L21 Mn$_2$TiSi was studied in r²SCAN, where its bulk modulus B$_0$ equals 215 GPa.